First-principles data

Calculations on the MoSi2(110) surface step SiI4(a) → SiI3(a) + I(a) (tetragonal phase, Mo/Si-terminated) with rev-vdW-DF2 (remark: this method missed its lab check; the barrier may be too low, as DFT didn't follow the whole path) yield an Ea from the adsorbed reactant of 0.30 eV and a saddle-point energy with respect to the gaseous reactant of -2.93 eV.
With r2SCAN+rVV10//rev-vdW-DF2, we obtain for the reaction Ti(CH3)2Cp2* + H* → Ti(CH3)2(Cp)* + CpH* on Si/Ti-terminated Ti5Si3(0001) (remark: the same calculation in rev-vdW-DF2 missed its lab check; run without spin, with rev-vdW-DF2's change with spin added; the program warned about an electronic state; a much lower path may exist; only an estimate, as no saddle converged) a transition-state energy relative to the separately adsorbed reactants of 2.10 eV.
Calculations on a Zn atom (bonded to 4 O; 3.49 Å from the defect) at an O vacancy holding two H (charge 0; as two H on metals; the missing O was bonded to 4 Zn; nearest metals Zn at 2.0 Å, Zn at 2.1 Å, Zn at 2.4 Å, Zn at 2.8 Å and Zn at 2.9 Å) in amorphous Ga-Zn oxide (Ga:Zn = 1:5) with LAK on r2SCAN geometries (remark: such values missed their lab check; a learned potential made the glass; includes a lasting rearrangement of the glass) yield a ⁶⁷Zn NMR quadrupolar coupling parameter C_Q of -36.9 MHz.
Calculations on Sc on Zr's site next to a vacancy of O in monoclinic ZrO2 (P21/c) (charge +2, spin 1/2, on the O site with 3 Zr at a mean 2.09 Å, about C1 symmetry, nucleus: Zr with 7 O at 2.05 to 2.36 Å, 2.36 Å from the atom with the most spin) with r2SCAN on HSE06 geometries yield a ⁹¹Zr quadrupole coupling constant CQ of -36.6 MHz and a Voronoi spin population of the atom of -0.009 electrons.
Calculations on N at the O position paired with an Y vacancy (N(O)–V(Y)) in C-type Y2O3 (charge -3, spin 1/2, on the Y site with 6 O at a mean 2.28 Å, about C1 symmetry, nucleus: O with 3 Y at 2.13 to 2.23 Å, 3.25 Å from the atom with the most spin) with r2SCAN on HSE06 geometries yield a CQ(¹⁷O) of -1.36 MHz and a Voronoi spin population of the atom of 0.015 electrons.
With r²SCAN, we obtain for a near-interface Ge vacancy in HfO2/Ge(001) (0.5 Å into the Ge from interface 1, the upper (001) face of Ge against HfO2, at a site bonded to 2 Ge + 2 O) (remark: one site in one model; one charge is only metastable; includes a wider rearrangement of the stack; not converged with the cell's size; the same calculation in HSE06 missed its lab check) a (-1/-2) charge transition level above the Ge VBM of 1.11 eV, a (-1/-4) charge transition level above the Ge VBM of 0.83 eV, a (-2/-3) charge transition level above the Ge VBM of 0.57 eV and a (-3/-4) charge transition level above the Ge VBM of 0.81 eV.
With optB88-vdW on rev-vdW-DF2 geometries, we obtain for an ordered monolayer of the phosphonic acid C7H9O3P (R-PO(OH)2 → RPO3H* + ½ H2, R = benzyl) on pristine W(110) (areal density 3.54 nm⁻², 1-molecule supercell) (remark: not checked against measurements) a ΔE_rxn per molecule (vs uncoated surface + gas, negative if favourable) of -3.29 eV.
With DD-r2SCAN, we obtain for Mg at the In position paired with an In vacancy (Mg(In)–V(In)) in bixbyite In2O3 (at In sites with 6 O neighbors (average 2.18 Å) and 6 O neighbors (average 2.19 Å), spin moment 0 μB in the -2 charge state and 1 μB in the -3 charge state, with the -2 charge state in a metastable structure) (remark: one charge is never the lowest (negative U); a lower electronic state was found; the pair isn't bound at some charges; one vibration describes it poorly; the host also self-traps holes; such barriers missed their lab check, and real ones can be far lower) a ΔEb for hole capture, q = -3 (classical, from potential energy curves along the configuration coordinate) of 0.06 eV.
Calculations on Ba on Zn's site in MgZnO2 (Pmc21) (an ordered alloy) with r²SCAN yield a nearest-neighbor Ba-O distance (charge state +1) of 2.39 Å, an off-center displacement of Ba (charge state +1) of 0.20 Å, a nearest-neighbor Ba-O distance (charge state 0) of 2.43 Å and an off-center displacement of Ba (charge state 0) of 0.03 Å.
Calculations on Mn at the La position (Mn(La)) in hexagonal La2O3 (charge +2, spin 1, about C3v symmetry, nucleus: La with 7 O at 2.32 to 2.85 Å, 3.43 Å from the atom with the most spin, mean of 3 alike) with DD-PBE0 on HSE06 geometries yield a Voronoi spin population of the atom of 0.004 electrons.
With HSE06 ΔSCF on r2SCAN geometries, we obtain for an O atom (neighbours Ga at 1.85 Å (which has 5 O), Ga at 1.92 Å (4 O), Ga at 1.96 Å (4 O); 2.35 Å from the defect) at an O vacancy holding one H (charge -1; as H on metal; the missing O was bonded to 3 Ga; nearest metals Ga at 1.5 Å, Ga at 1.7 Å, Ga at 2.0 Å, Ga at 3.1 Å and Ga at 3.3 Å) in amorphous Ga2O3 (remark: not checked against measurements; a learned potential made the glass; metals trap two of the electrons; without the cell's charged background, about 0.2 eV higher per unit of positive charge) an O 1s chemical shift in binding energy, referenced to the average of all O sites in the defect-free film of -0.52 eV.
Calculations on an O atom (neighbours Zn at 1.89 Å (which has 4 O), Zn at 1.95 Å (4 O), In at 2.09 Å (5 O), Zn at 2.10 Å (5 O)) in amorphous In-Zn-O with In:Zn = 1:3 (pristine, quenched model 7, 1 eV broadening, energies calibrated against the measured ZnO peak) with LAK with a full core hole on r2SCAN geometries (remark: such values missed their lab check; a learned potential made the glass) yield an oxygen K-edge photoabsorption onset (defined by σ reaching 0.25 Mb) of 531.49 eV, a spectral centroid Ec of the oxygen K-edge absorption in the range 528 to 548 eV of 538.90 eV, an oxygen K-edge absorption peak energy (1st of 3 peaks) of 537.2 eV, an energy position of oxygen K-edge XANES peak 2 of 3 of 541.9 eV and an O K-edge XAS peak energy E_peak (3rd of 3) of 546.8 eV.
With PBE0-D3(BJ)//ωB97X-D3(BJ), we obtain for the gas-phase abstraction Co(acac)2 + CH3 → Co(CH3C(O)CHC(CH2)O)(acac) + CH4 (acac: acetylacetonate) (remark: the same calculation in ωB97M-V missed its lab check on transition metals' reaction enthalpies) a 298 K reaction enthalpy of -48.9 kJ/mol.
Calculations on a surface Ir atom (bonded to O and 9 Ir, and to Si of the adsorbate; 1.2 Å below the adsorbate-free surface's top heavy atom) beside intact adsorbed SiBr4 on Ir(111), with a quarter layer of O in fcc hollows (2×2) (coverage 0.98 per nm²) with r2SCAN+rVV10 (remark: at best metastable, as a reacted form is lower) yield an internuclear distance of the iridium-oxygen bond of 2.26 Å, an Ir-Ir bond length (min) of 2.62 Å, an Ir-Ir bond length (max) of 2.83 Å and a substrate–adsorbate bond distance d(Ir–Si) of 2.45 Å.
With r²SCAN, we obtain for a Zn atom (bonded to 4 O; 3.50 Å from the defect) at an O vacancy (charge 0; the missing O was bonded to 1 Ga and 3 Zn; nearest metals Zn at 1.4 Å, Ga at 1.6 Å, Zn at 2.4 Å, Zn at 2.6 Å and Zn at 3.3 Å) in amorphous In-Ga-Zn oxide (In:Ga:Zn = 1:3:6) (remark: not checked against measurements; a learned potential made the glass; includes a lasting rearrangement of the glass; with the core hole its sign may differ) an initial-state zinc 1s core-electron binding energy minus its mean value in the film without defects of -0.28 eV and a defect-induced initial-state shift in the Zn 1s binding energy of the same atom of -0.10 eV.
Calculations on the splitting of surface-bound Si3H8 into adsorbed SiH3SiHSiH3 and one hydrogen adatom on the silicon-terminated (110) face of Mo3Si precovered with 5.9 iodine atoms per square nanometer (1.35 nm² surface supercell) with RPBE//rev-vdW-DF2 (remark: the layer rearranges into a higher form than its reference, and a lower one may exist) yield a saddle-point energy with respect to the gaseous reactant of 2.35 eV.
With HSE06, we obtain for a Zr atom (bonded to 6 O at 2.07 to 2.61 Å; 2.2 Å from the defect's centre; 1.6 Å into the amorphous ZrO2 from the interface) at an O vacancy (charge +1; spin moment 1 μB; 1.8 Å into the amorphous ZrO2 from the interface) in a stack of a-ZrO2/a-Al2O3 stack (remark: one small model of the interface) a ground-state intrinsic atomic orbital (IAO) charge on the zirconium atom of 1.34 e.
Calculations on m-phase ZrO2 (P21/c) containing calcium at 6.25% and tantalum at 12.5% of all cations (no applied stress, one SQS realization with cell contents Zr26Ta4Ca2O64) with r²SCAN (remark: not checked against measurements) yield a mean high-frequency relative permittivity of 4.86.
Calculations on oxygen vacancy in amorphous gallium–zinc oxide (Ga:Zn atomic ratio 5:1) (Fermi level at the conduction band edge, relative to ½O2) with HSE06 (remark: a learned potential made the glass; not checked against measurements) yield a std. dev. of formation energy over sites, q = +2 of 0.57 eV.
With r²SCAN, we obtain for anatase-phase TiO2 (space group I41/amd) with 6.25% of the Ti atoms replaced by W (1.8×10²¹ cm⁻³) (periodic dopants in the neutral charge state, lattice vectors of the r2SCAN-relaxed undoped host, spin-orbit effects omitted) (remark: the same calculation in HSE06 missed its lab check) a calculated band-gap change ΔEg for jellium electron doping of the pure host to the same carrier concentration of 0.171 eV, a Drude effective mass of the pure host with as many conduction electrons on a homogeneous positive background of 1.48 m₀ and an unscreened plasma frequency of the undoped host with the same number of electrons in a jellium background of 1.84 eV.
With rev-vdW-DF2, we obtain for the transition state for diffusion of F into the Mo(100) surface (the most weakly bound atom of an adsorbed layer of 10.1 F atoms/nm² (8 per cell), with the others left on the surface, between its most stable site up to 2.15 Å deep and that 2.15 to 4.3 Å deep) a max. host atom displacement (combined effect of all F in the cell) of 0.64 Å and a total host strain energy E_strain from all F atoms in the cell of 2.98 eV.
With rev-vdW-DF2, we obtain for the reaction CpH* → (Cp)* + H* on Ni-terminated δ-Ni2Si(100) (axes b < a < c) precovered with 15.3 Si per nm² (1.05 nm² cell) (remark: this method missed its lab check on clean surfaces' barriers; the surface itself rearranges) an activation energy of the reverse reaction from the separately adsorbed products of 1.07 eV.
Calculations on the gas-phase insertion MoHCp(CO)3 + SiF2 → Mo(SiHF2)Cp(CO)3 with ωB97M-V//ωB97X-D3(BJ) (remark: this method missed its lab check on activation energies; part of the path wasn't followed, so the barrier may be higher) yield an enthalpy of activation at 298 K measured from the separated reactants along the singlet path of 102.4 kJ/mol.
With rev-vdW-DF2, we obtain for TaCl5* → TaCl4* + Cl* on Si-terminated TaSi2(10-12) with 7.9 Cl nm⁻² preadsorbed (1.53 nm² surface supercell) (remark: this method missed its lab check on clean surfaces' barriers; the surface itself rearranges; the layer rearranges into a lower form than its reference; the layer has a lower arrangement that the search missed; the saddle has no imaginary mode on a rigid slab; counts from the reactant's rearranged layer; the top may be too high, as its layer is in a higher form than the reactant's; may include a further rebuilding of the surface) an Ea from the adsorbed reactant of 1.81 eV.
Calculations on the reaction Ga* + Cl* + Htfac(g) → Ga(tfac)* + HCl(g) (tfac = trifluoroacetylacetonate) at a top Ga atom (originally bonded to 3 N and 2 Cl) on GaN(0001) with Cl:Ga(top) = 3:4 (surface unit cell of 1.05 nm²) with HSE06-D3(BJ)//r2SCAN+rVV10 (remark: not checked against measurements; the polar slab has an unscreened field) yield a ligand-uptake reaction energy of 0.16 eV.
With r²SCAN, we obtain for F-43m InP with [Tl_In] = 1.2×10²¹ cm⁻³ (6.25% of In sites) (ordered neutral dopants, r2SCAN+rVV10 lattice parameters of the pristine host, spin-orbit coupling neglected) (remark: the same calculation in HSE06 missed its lab check) a calculated doping-induced band gap change between the host-like band edges of -0.113 eV.
Calculations on Os at the Ti position (Os(Ti)) in rutile TiO2 (total magnetic moment 2 μB for q = +2 and 3 μB for q = +1) with HISS (remark: the carrier changes its orbital on the way; depends on the cell's size; such barriers missed their lab check, and real ones can be far lower) yield a height of the crossing point above the initial-state minimum in the configuration coordinate diagram, electron capture at q = +2 of 0.71 eV and a non-radiative electron-capture barrier by Marcus theory, starting from charge state +2 of 0.81 eV.
With r²SCAN, we obtain for interstitial O in amorphous In-Ga oxide (In:Ga = 2:1) (at a site where it rests at charge 0 as a peroxide ion, with O bonded to Ga at 2.07 Å, In at 2.31 Å, In at 2.55 Å, and O bonded to In at 2.14 Å, In at 2.19 Å) (remark: a learned potential made the glass; not checked against measurements, and a related check on crystals missed; a single hole may be bound too weakly; one site in one model) an effective correlation energy U of -0.34 eV.
With r²SCAN, we obtain for Sb diffusion along the coincident-site Rh(111)/Al2O3(0001) heterointerface (Al-terminated α-Al2O3) (commensurate 3:1 interface supercell, rotated 30°, Al2O3 strained -2.2%/-2.2%) (remark: this method missed its lab check; an idealized interface; the cell's two interfaces act on each other across the thin layer) a ΔE_seg (reference: most stable solute site in bulk Rh, negative = segregation favored) of -0.92 eV.
Calculations on Lu on Hf's site next to W on Hf's site in monoclinic HfO2 (P21/c) (in its lowest form at each charge) with DD-r2SCAN (remark: not checked against measurements) yield a relaxation volume for q = -1, EF at the VBM of 3.7 Å^3 and a relaxation volume in charge state -1 with the Fermi level at the conduction band minimum of 2.5 Å^3.
With r²SCAN, we obtain for N at the coincidence interface of Mo(110) with β-Si3N4(0001) (one solute atom per 1.05 nm², matched at 15:2 surface cells, rotated by 19.5°, Si3N4 strained by 3.6% and 1.5%) (remark: this method missed its lab check; an idealized interface, with no sites tried inside the Si3N4; the fracture surfaces are metastable; may not be fully relaxed; the parted face has a broken bond, near which the guest sits; includes a transfer of charge that parted faces wouldn't have) a Δ(2γ_int) per solute atom in the Rice-Wang model, solute on the Si3N4 fracture surface (negative = embrittling) of 1.12 eV and a change in interfacial work of separation ΔW_sep per area, solute on the Si3N4 side after fracture of 0.17 J/m2.
With ωB97M-V//ωB97X-D3(BJ), we obtain for gaseous SbCl(NiPr2) (name: chloro(diisopropylamido)antimony) (remark: not checked against measurements) an adiabatic electron affinity of 1.61 eV.